DFT results

BEEF-vdW on rev-vdW-DF2 geometries gives an ordered monolayer of the carboxylic acid C12H24O3 (R-COOH → RCOO* + ½ H2, R = 11-hydroxyundecyl) on bare Ag(111) (4.63 molecules per nm², 1 per cell) (remark: this kind of calculation missed its lab check; such changes were mostly too negative) a work function change upon coating of 0.29 eV.
HSE06 band edges on the r2SCAN+rVV10 line-up gives a short-circuited CoAl(110)/wurtzite Ga0.67Sc0.33N(0001)/CoAl(110) capacitor (8 cation layers thick, ordered alloy with zigzag minority-cation chains, CsCl-type CoAl strained to match the film, abrupt interfaces, single domain) (remark: this method missed its lab check; the electrode is strained by up to 6.6%) an electron barrier height for polarization directed away from the interface of 1.52 eV, a φBn at the interface where P points from the film into the electrode of 2.32 eV, a Φp (P pointing away from the interface) of 2.81 eV and a hole barrier height for polarization directed toward the interface of 2.01 eV.
DFT-LDA predicts that SnSSe (Se-Sn-S from the top) on SnSe2 halfway between AbC AbC and AbC BcA stacking (bottom-up stacking notation, uppercase anions, strained into a commensurate 1×1 cell) (remark: not checked against measurements) has a relative energy with respect to AbC AbC stacking of 43.62 meV per unit cell, an interlayer separation measured between the facing planes of atoms of 2.940 angstrom and an electrostatic potential of the top vacuum region relative to the bottom one of 194.0 mV.
HSE06 + transition-state theory with a kT/h prefactor predicts that an O vacancy near the interface of SiO2 on the polar faces of Al0.25Ga0.75N (1.1 Å into the amorphous SiO2 from interface 2, the N face, (000-1), of Al0.25Ga0.75N against SiO2, total charge 0, reaction: Si-Si + a free H atom → Si• + H-Si, or a bridge of H) (remark: one path at one site in one model; not checked against measurements) has a log10(k_forward [s⁻¹]), ZPE included, at 125 °C of 3.8, a log10(k_forward [s⁻¹]), ZPE included, at 400 °C of 7.7, a log10 of the reverse-reaction rate per second with zero-point vibrational energy correction, 125 °C of -7.3 and a log10 of the reverse-reaction rate per second with zero-point vibrational energy correction, 400 °C of 1.2.
r²SCAN gives t-ZrO2 (space group P42/nmc) with uncompensated vacancies on 3.12% of the O sublattice (coherent with the polar phase's (111) plane at +2% biaxial strain, in its own energetically preferred orientation, Zr32O62 simulation cell) (remark: not checked against measurements) an intermediate pseudocubic lattice parameter of 5.125 angstrom.
HISS predicts that a substitutional rhenium impurity (ReC) in cubic diamond (C) (net magnetization 2 μB (q = +1), 1 μB (q = 0)) (remark: such values missed their lab check) has an E_rel (q = +1, from the q = 0 geometry) of 0.04 eV, a Huang–Rhys factor in charge state +1, starting from the geometry of charge state 0 of 0.38, a ħΩ (charge +1, +1/0 configuration coordinate) of 92 meV, an E_rel (q = 0, from the q = +1 geometry) of 0.04 eV, a Huang–Rhys factor in charge state 0, starting from the geometry of charge state +1 of 0.38 and a ħΩ (charge 0, +1/0 configuration coordinate) of 93 meV.
r2SCAN + one-dimensional multiphonon theory with HSE06 coupling gives the vacancy–aluminum complex (VZn–AlGa) in InGaZnO4 (indium gallium zinc oxide) (space group P2/m, monoclinic) (no cation disorder, net spin moment per supercell 1 μB in charge state -1 and 0 μB in charge state -2) (remark: one charge is never the lowest (negative U); such values missed their lab check badly, and real capture can be far faster) a direct multiphonon electron capture cross-section at room temperature, charge state -1 of 5.9e-22 cm².
r²SCAN predicts that an In atom (bonded to 5 O; 3.39 Å from the defect) at an O vacancy holding one H (charge +1; as H on metal; the missing O was bonded to 3 In and 1 Zn; nearest metals In at 2.1 Å, In at 2.2 Å, In at 2.6 Å, Zn at 3.3 Å and In at 3.4 Å) in amorphous In-Zn oxide (In:Zn = 5:1) (remark: not checked against measurements; a learned potential made the glass; without the cell's charged background, about 0.2 eV higher per unit of positive charge; with the core hole its sign may differ) has an In 1s binding energy shift without final-state effects, relative to the In average in the defect-free film of 0.71 eV and an In 1s binding energy shift in the initial-state approximation, relative to the same atom without the defect of 0.16 eV.
r2SCAN on HSE06 geometries predicts that the oxygen–germanium complex (O_i–Ge_La) in A-La2O3 (charge 0, spin 1/2, about C1 symmetry, nucleus: La with 7 O at 2.36 to 2.72 Å, 2.49 Å from the atom with the most spin) (remark: this charge is never the stable one) has a spin density integrated over the atom's Voronoi cell of 0.018 electrons.
PBEsol on HSE06 geometries predicts that the beryllium–aluminum complex (BeB–AlB) in hexagonal BN (at the measured lattice, charge 0, spin 1/2, about C1 symmetry, nucleus: Al with 4 N at 1.75 to 2.03 Å, part of the defect, 1.79 Å from the atom with the most spin) has a spin density integrated over the atom's Voronoi cell of 0.009 electrons.
optB88-vdW on rev-vdW-DF2 geometries predicts that an ordered monolayer of the phosphonic acid C6H7O3P (R-PO(OH)2 → RPO3H* + ½ H2, R = phenyl) on bare Rh(111) (remark: not checked against measurements; a small difference, which magnifies errors) has a differential reaction energy per molecule from 3.22 to 4.02 molecules/nm² (negative = favorable) of -2.7 eV and a differential reaction energy per molecule from 4.02 to 4.60 molecules/nm² (negative = favorable) of -1.1 eV.
r2SCAN on HSE06 geometries predicts that the fluorine–titanium complex (F_i–Ti_Hf) in monoclinic HfO2 (space group P2_1/c, monoclinic) (spin-1/2 center with charge -2 and roughly C1 symmetry) has a combined contribution of all fluorine atoms to the net spin magnetisation of 0.00 electrons, a combined contribution of all hafnium atoms to the net spin magnetisation of 0.03 electrons, a combined contribution of all oxygen atoms to the net spin magnetisation of 0.08 electrons and a combined contribution of all titanium atoms to the net spin magnetisation of 0.88 electrons.
r2SCAN with a full core hole gives an O atom (neighbours Ga at 1.81 Å (which has 4 O), Zn at 1.89 Å (4 O), Zn at 1.98 Å (5 O)) in amorphous In-Ga-Zn-O (In:Ga:Zn = 1:4:1) (defect-free quenched configuration #5, spectral broadening 1 eV, measured ZnO peak used as the energy calibration standard) (remark: such values missed their lab check; a learned potential made the glass) an oxygen K-edge XAS onset (0.25 Mb cross-section threshold) of 532.30 eV, a centre of gravity of the oxygen K-edge X-ray absorption spectrum over 528–548 eV of 538.58 eV, an E_peak (O K-edge XAS, peak 1 of 4) of 535.4 eV, an energy of the 2nd of 4 peaks in the O K-edge XANES of 537.8 eV, an O K-edge absorption peak energy (3rd of 4 peaks) of 542.0 eV and a X-ray absorption peak energy Ep (O K edge, 4th of 4 peaks) of 545.0 eV.
r2SCAN+rVV10 predicts that an O vacancy near the SiO2/strained-Si0.75Ge0.25(001) interface, strain set by Si (0.9 Å into the Si0.75Ge0.25 from interface 1, total charge 0, reaction: Si-Si + HCl → Si-Cl + H-Si) (remark: one path at one site in one model; an end point may not be fully relaxed; not checked against measurements) has a ΔE_rxn of -1.14 eV.
HSE predicts that interstitial oxygen near the interface of SiO2 with Si0.5Ge0.5(001) pseudomorphically strained to Si (0.8 Å into the Si0.5Ge0.5 from interface 2, bonded to 2 Si at charge 0, bonded to 2 Si at charge -2, Fermi level at the VBM of Si0.5Ge0.5, against O2 molecules) (remark: one site in one model; its rebonding leaves an atom further out short of a bond; its depth differs with its charge; not checked against measurements) has a formation energy of the -1 charge state of -1.53 eV and a formation energy of the -2 charge state of -0.69 eV.
HSE predicts that the phosphorus–beryllium complex (PN–BeGa) in alpha-GaN (lowest-energy configuration for each charge state) (remark: not checked against measurements) has an algebraically smallest eigenvalue of Pij, the elastic dipole tensor, in the -1 charge state with EF at the valence-band edge (positive if the crystal expands) of 6.1 eV, a second-largest principal value of the elastic dipole tensor Pij at q = -1 with the Fermi level at the valence band edge (positive sign for expansion) of 8.5 eV and a P_max(q = -1, EF = E_VBM), largest eigenvalue of the elastic dipole tensor (positive = expansion) of 10.9 eV.
transition-state theory on RPBE with PBEsol's prefactor gives one adsorbed magnesium atom at a step with a triangular microfacet (B type) on the (111) surface of palladium (remark: the same calculation in r2SCAN+rVV10 missed its lab check on barriers; the slab's magnetism may be an artefact; the prefactor is assumed, and may be tenfold off) a frequency per pathway of exchange descent at the step edge at 25 °C of 2.2e+08 s⁻¹, a frequency per pathway of exchange descent at the step edge at 100 °C of 1.5e+09 s⁻¹, a frequency per pathway of exchange descent at the step edge at 250 °C of 1.3e+10 s⁻¹ and a frequency per pathway of exchange descent at the step edge at 400 °C of 4.4e+10 s⁻¹.
r²SCAN predicts that Zn-doped GaAlAs2 (P-4m2, 3.12% of Ga sites substituted, 3.4×10²⁰ cm⁻³) (long-range-ordered alloy, regularly spaced neutral dopants, constrained to the pristine r2SCAN cell, no SO coupling) (remark: the same calculation in HSE06 missed its lab check) has an optical bandgap increase with EF lowered rigidly in the undoped host bands to give the same hole count of 0.169 eV, a rigid-band optical mass of the undoped host at the same hole density of 0.467 m₀ and an unscreened ħω_p (undoped host, rigid bands, same hole concentration) of 1.00 eV.
transition-state theory on RPBE//r2SCAN+rVV10 predicts that the reaction O-WF5* + iPrOH → O-WF4(OiPr)* + HF (co-reactant's ligand exchange; following O-H* + WF6 → O-WF5* + HF; the grafted W is bonded to one O of the surface) on (101)-oriented alpha-cristobalite SiO2 with a silanol number of 4.9 OH/nm2 (all single silanols) (calculated in a cell of 1.63 square nanometers) (remark: r2SCAN+rVV10 missed its lab check on barriers) has a log10 k for the surface reaction of the adsorbed reactant (k in s⁻¹, 300 °C) of 0.0 and a log10 k for the surface reaction of the adsorbed reactant (k in s⁻¹, 400 °C) of 1.8.
r2SCAN+rVV10 predicts that (001)-oriented polar orthorhombic HfO2 (space group Pca2_1) between short-circuited titanium-terminated TiN(111) electrodes (8 cation planes thick, rock-salt TiN strained to fit the film, abrupt single-domain model, polarization counted from cubic fluorite, with 1/2 O added and 1/2 H added for each outermost cation at its top interface, polarized away from the top interface) (remark: not checked against measurements) has a P⊥(mid-film)/P⊥(bulk) of 101 %.
PW6B95-D3(BJ)//ωB97X-D3(BJ) gives the pre-reaction complex of the gas-phase ligand exchange SiH3N(CH3)2 + SnCl4 → SiH2ClN(CH3)2 + SnHCl3 (S = 0) (remark: not checked against measurements) a ΔH_298 with respect to the isolated reactants of -45.3 kJ/mol.
PBEsol on rescaled r2SCAN geometries gives the H_i-O_i defect pair in Al (space group Fm-3m, cubic) (supercell of 108 sites, d(H–O) = 3.43 Å, no host neighbors in common, CN(H–Al) = 4, CN(O–Al) = 4) (remark: not checked against measurements) an Eb (positive if bound) of 0.020 eV.
r2SCAN on r2SCAN+rVV10 geometries predicts that an N atom (bonded to N and C, and to Ge of the surface) of intact adsorbed benzotriazole on Ge(100)-p(2×2) (clean, buckled dimers) (at a coverage of 0.78/nm²) has a net Bader charge of the nitrogen atom in the ground state of -0.75 e.
LAK on r2SCAN geometries predicts that a Zn atom (bonded to 4 O; 3.31 Å from the defect) at an O vacancy with one H 3.4 Å away (charge -1; as H on metal; the missing O was bonded to 1 Ga and 2 Zn; the metals nearest to the vacant site are Zn at 1.6 Å, Zn at 1.7 Å, Zn at 2.1 Å, Zn at 2.2 Å and Zn at 3.3 Å) in amorphous In-Ga-Zn oxide (In:Ga:Zn = 1:1:4) (remark: such values missed their lab check; a learned potential made the glass; it may ionize in a larger cell; metals trap two of the electrons, and in HSE06 such forms are almost never as stable as charge +1; includes a lasting rearrangement of the glass) has a ⁶⁷Zn quadrupole coupling C_Q (eQV_zz/h) of 21.3 MHz.
r2SCAN ΔSCF on r2SCAN+rVV10 geometries predicts that an O atom (bonded to C and Si, and to Al of the surface) of intact adsorbed SiPh(OMe)3 on a-Al2O3 functionalized with OH at 7.2 groups/nm² (at a coverage of 0.45/nm²) (remark: not checked against measurements; one small patch, and a learned potential made the glass; the surface is metastable, as it has a lower form) has a core-level O 1s binding-energy shift (relative to O bonded to C and Si in gaseous SiPh(OMe)3, 1.42 and 1.63 Å from its heavy neighbours) of 1.01 eV, an initial-state part of the O 1s shift (relative to O bonded to C and Si in gaseous SiPh(OMe)3, 1.42 and 1.63 Å from its heavy neighbours) of 2.06 eV and a final-state (screening) part of the O 1s shift (relative to O bonded to C and Si in gaseous SiPh(OMe)3, 1.42 and 1.63 Å from its heavy neighbours) of -1.05 eV.
harmonic transition-state theory on rev-vdW-DF2 gives the splitting of surface-bound CH3CH(CH3)OH into surface-bound CH3CH(CH3)O and H on the ruthenium (0001) surface already carrying 1.9 cyclopentadienyl ligands per square nanometer (1.59 nm² of surface per periodic cell) (remark: this method missed its lab check on clean surfaces' barriers; any barrier to entering the layer is left out; may be too fast, as any rise to the separated fragments isn't counted) a log10(reaction probability per collision from the gas) at 300 °C, site blocking by the layer ignored of -1.0.
TASK on r2SCAN+rVV10 geometries gives (001)-oriented polar orthorhombic ZrO2 (space group Pca2_1) between short-circuited titanium-terminated TiN(111) electrodes (8 cation planes thick, rock-salt TiN strained to fit the film, abrupt single-domain model, polarization counted from cubic fluorite, with 1/2 H added for each outermost cation at its top interface, polarized toward the top interface) (remark: not checked against measurements; a band edge is near the Fermi level in r2SCAN+rVV10, so carriers may spill into the film in the reference capacitor; electrons in the film probably pin an interface's barrier in the reference capacitor) an n-type Schottky barrier shift at the top interface with respect to the stoichiometric case of 0.65 eV.
PBE0-D3(BJ)//ωB97X-D3(BJ) gives the gas-phase ligand-exchange reaction RuF5 + SiH2I2 → RuF4I + SiH2FI (remark: not checked against measurements; DFT didn't confirm the whole path) a H(TS) − H(separated reactants) at 298 K, quartet path, step 3 of 3 of -43.5 kJ/mol.
PW6B95-D3(BJ)//ωB97X-D3(BJ) predicts that the gas-phase ligand exchange WBr5 + SiCl4 → WBr4Cl + SiBrCl3 (remark: not checked against measurements; strong spin-orbit coupling is left out) has an activation enthalpy at 298 K relative to the separated reactants on the doublet surface of 75.6 kJ/mol.
r²SCAN predicts that an O atom (bonded to 3 In; 3.54 Å from the defect) at an O vacancy (charge 0; the missing O was bonded to 4 In; nearest metals In at 1.8 Å, In at 1.9 Å, In at 2.2 Å, In at 2.9 Å and In at 3.5 Å) in In2O3 in the amorphous state (remark: not checked against measurements; a learned potential made the glass; it may ionize in a larger cell; with the core hole its sign may differ) has an O 1s binding energy shift without final-state effects, relative to the O average in the defect-free film of -0.29 eV and an O 1s binding energy shift in the initial-state approximation, relative to the same atom without the defect of -0.11 eV.
r2SCAN on HSE06 geometries predicts that the fluorine–scandium complex (F_i–Sc_Si) in 4H-CSi (space group P6_3mc, hexagonal) (4H polytype, charge +1, spin 1/2, on the quasi-cubic site of Si, about Cs symmetry, nucleus: Si with 4 C at 1.86 to 1.89 Å, 4.47 Å from the atom with the most spin, mean of 2 alike) has a spin density integrated over the atom's Voronoi cell of 0.010 electrons.
HSE predicts that a substitutional silver impurity at the aluminum site (AgAl) in YAG (Al5O12Y3) (16a site, CN = 6 (O), d_avg = 1.92 Å) has a shortest Ag–O bond length, q = -1 of 2.14 angstrom, an off-center displacement of Ag (charge state -1) of 0.00 angstrom, a shortest Ag–O bond length, q = -2 of 2.31 angstrom and an off-center displacement of Ag (charge state -2) of 0.01 angstrom.